First-principles data

Ge5Te6 (space group No. 166)
functional: r2SCAN+rVV10
shear modulus: 10 GPa
Young's modulus: 29 GPa

wurtzite GaN (space group P63mc), carriers: electrons
functional: a model fitted to full electron-phonon transport (PBEsol, on bands fitted to HSE06's)
best power factor with electrons, as a mean over directions, by a model fitted to full matrix elements: 22 μW/(cm K²)

AlSbO3 (space group No. 148)
functional: ensemble Monte Carlo (on r2SCAN's valleys corrected by HSE06)
remark: with couplings borrowed from higher states
electron mobility along the field by Monte Carlo: 32 cm²/(V s)
mean energy of electrons at 100 kV/cm: 0.043 eV
mean velocity of electrons over their first 50 nm at 100 kV/cm: 0.26 10⁷ cm/s
drift velocity of electrons at 100 kV/cm: 0.27 10⁷ cm/s

3R-CuAlO2
functional: DFT (r2SCAN)
lattice thermal conductivity along c at 300 K by the Boltzmann equation in r2SCAN: 74.78 W/(m K)
free path beyond which half of the heat is carried at 300 K by the Boltzmann equation in r2SCAN: 83.4 nm
mean lattice thermal conductivity with one isotope of each element at 300 K by the Boltzmann equation in r2SCAN: 63.33 W/(m K)
share of the heat-carrying phonons' scattering that is by four-phonon collisions at 300 K by the Boltzmann equation in r2SCAN: 9.0 %
lattice thermal conductivity in its best direction at 300 K by the Boltzmann equation in r2SCAN: 74.78 W/(m K)
observed: thermal conductivity 3.5 W/(m K) (delafossite, 298 K)

Zr3Fe4Ge4 (space group No. 71)
functional: r2SCAN+DMFT at 600 K with a fixed double counting
daylight transmittance of a metal's 10 nm film by DMFT: 27 %
paramagnet's gap in DMFT's optics: 0.0 eV
weight of the conductivity under 0.5 eV by DMFT, as a share of the bands': 103 %
absorption coefficient at 5000 nm by DMFT: 21.1 per μm
reflectance at 5000 nm by DMFT: 79 %
solar absorptance of a flat surface by DMFT: 47.4 %

MgCd2S3 (space group No. 36)
functional: DFT (r2SCAN)
electron-phonon coupling λ with 0.1 holes per atom in r2SCAN: 0.30
logarithmic mean energy of the phonons that couple with 0.1 holes per atom in r2SCAN: 8.8 meV
superconducting temperature by anisotropic theory with 0.1 holes per atom in r2SCAN: 0.0 K
superconducting temperature with 0.1 holes per atom in r2SCAN: 0.0 K

LiTi3O6 (space group No. 8), (401)-oriented surface
functional: DFT (r2SCAN)
surface energy: 0.98 J/m²

HgCd2S3 (space group No. 44)
functional: a model fitted to full electron-phonon transport (PBEsol, on bands fitted to HSE06's)
best power factor with electrons, as a mean over directions, by a model fitted to full matrix elements: 4.6 μW/(cm K²)

Ag3PS4 (space group No. 31)
functional: DFT (r2SCAN)
density: 4.66 g/cm³
energy above competing phases: -21 meV/atom
cohesive energy: 3.24 eV/atom

Ba2NdSbO6 (space group R-3)
functional: DFT (r2SCAN)
lattice thermal conductivity in its best direction at 300 K by the Boltzmann equation in r2SCAN: 1.49 W/(m K)

LaCuGa2 (space group No. 65), (131)-oriented surface
functional: DFT (r2SCAN)
work function: 3.48 eV

SrTiO3 (space group No. 38)
functional: the Bethe-Salpeter equation (on r2SCAN's bands)
binding energy of the lowest singlet exciton by the Bethe-Salpeter equation: 0.239 eV
height of the first bright exciton above the lowest singlet: 7 meV
separation of the lowest singlet from the first that isn't dark: 7 meV
total oscillator strength of the first bright exciton: 0.96 per nm³
best-polarised oscillator strength of the first bright exciton: 2.9 per nm³
height of the lowest singlet exciton above the lowest triplet: 14.1 meV

NaCaTiTaO6 (space group No. 7)
functional: Boltzmann equation in the hybrid HSE06
share of the lattice thermal conductivity that is tunnelling between modes at 300 K by the Boltzmann equation in HSE06: 30.62 %
ratio of the best direction's lattice thermal conductivity to the worst's at 300 K by the Boltzmann equation in HSE06: 1.07
lattice thermal conductivity in its worst direction at 300 K by the Boltzmann equation in HSE06: 2.94 W/(m K)
mean width of the phonons, as a share of their frequency, at 300 K by the Boltzmann equation in HSE06: 3.55 %
mean lattice thermal conductivity in HSE06 at 300 K: 3.01 W/(m K)

Sc2OSe2 (space group No. 14)
functional: DFT (r2SCAN)
shear modulus: 40 GPa
Young's modulus: 106 GPa

Ba2YCu2CoO7 (space group No. 46), (411)-oriented surface
functional: DFT (r2SCAN)
surface energy: 1.06 J/m²

Co3Al2Si (space group No. 123), (102)-oriented surface
functional: DFT (r2SCAN)
surface energy: 2.36 J/m²

Sm2V2O7 (space group Fd-3m)
functional: r2SCAN+U
volume: 11.9 Å³ per atom

MgSiAsP (space group No. 24)
functional: strained cells' levels (r2SCAN, without spin-orbit coupling)
electrons' deformation potential: 3.2 eV

Ca3Zn3Ga2 (space group No. 63), (041)-oriented surface
functional: DFT (r2SCAN)
surface energy: 0.76 J/m²

K2Ba2O3 (space group No. 166)
functional: DFT (r2SCAN)
volume: 21.4 Å³ per atom

KLi2As (space group No. 59), (011)-oriented surface
functional: r2SCAN+rVV10
ionization potential: 2.42 eV

Ta3W (space group No. 71)
functional: DFT (r2SCAN)
formation energy: -0.06 eV per atom

Ra3Y4O9 (space group No. 155)
functional: DFT (r2SCAN)
formation energy: -3.40 eV per atom

Zn3SeS2 (space group No. 43)
functional: AMSET without the carriers' screening of phonons (r2SCAN's bands fitted to HSE06's, with spin-orbit coupling)
share of polar phonons in the pure crystal's scattering of electrons at 600 K: 96 %
ratio of the best axis's peak power factor with electrons at 600 K by AMSET to the worst axis's at that doping: 1.0
peak power factor with electrons at 600 K by AMSET along the best axis: 4.0 μW/(cm K²)
conductivity with 10¹⁹ electrons per cm³ at 600 K by AMSET: 117 S/cm
mobility with 10¹⁹ electrons per cm³ at 600 K by AMSET: 73 cm²/(V s)

MoTeSe (space group P-3m1)
functional: strained cells' stresses (r2SCAN+rVV10)
longitudinal modulus, as AMSET was given it: 71 GPa

Hg12Ga (space group Im-3)
functional: DFT (r2SCAN)
net magnetic moment: 0.00 μB per atom

MgP2 (space group Pna21)
functional: r2SCAN+rVV10
lattice thermal conductivity in its best direction at 300 K by the Boltzmann equation in r2SCAN: 13.48 W/(m K)

orthorhombic ZnGeN2 (space group Pna21), (110) surface
functional: DFT (r2SCAN)
remark: may be polar
surface energy: 1.95 J/m²

Ba6ThO8 (space group Fm-3m)
functional: hybrid DFT (HSE06)
volume: 21.9 Å³ per atom

Cu3(AsO4)2 (space group No. 2)
functional: r2SCAN+U with independent particles and r2SCAN+U's gap, where absorption reaches 1 per μm
remark: by direct transitions alone, 0.23 eV above the indirect gap
photon energy at which absorption reaches 1 per μm: 2.41 eV

rhombohedral Al4C3 (space group No. 166), gap: G0W0, wavelength: 248, period: 100, width: 30, height: 150
functional: r2SCAN with the gap of G₀W₀@r2SCAN, with independent particles
film's refractive index n at 248 nm: 3.69
film's extinction coefficient k at 248 nm: 0.58

POBr3 (space group No. 62), (201)-oriented surface
functional: r2SCAN+rVV10
surface energy: 0.14 J/m²